Q: What does r²SCAN give for IrBaP (P2_13)?
A: The highest phonon energy is 47 meV.

Q: What does r²SCAN give for GaSrGe (P6_3/mmc)?
A: The highest phonon energy is 30 meV.

Q: What does PBEsol on HSE06 bands with spin–orbit coupling give for mobile holes (h⁺) in zinc-blende ZnSe?
A: The highest phonon energy is 31 meV.

Q: What does r²SCAN give for RhTa8 (I4/mmm)?
A: The highest phonon energy is 24 meV.